crystal, functional, remark, result
"Pt(CH3)2 + CH3OH → PtH(CH3O)(CH3)2 (gas phase, oxidative addition)", ωB97M-V//ωB97X-D3(BJ), this method missed its lab check on transition metals' reaction enthalpies, reaction enthalpy at 298 K -0.2 kJ/mol; Gibbs energy of reaction at 100 °C and 1 bar 58.8 kJ/mol; Gibbs energy of reaction at 200 °C and 1 bar 75.0 kJ/mol; Gibbs energy of reaction at 300 °C and 1 bar 91.0 kJ/mol; Gibbs energy of reaction at 400 °C and 1 bar 107.0 kJ/mol
gas-phase reaction SiH2Br2 → SiHBr2 + H, rev-vdW-DF2//PBE0-D3(BJ), not checked against measurements, reaction enthalpy at 298 K 359.0 kJ/mol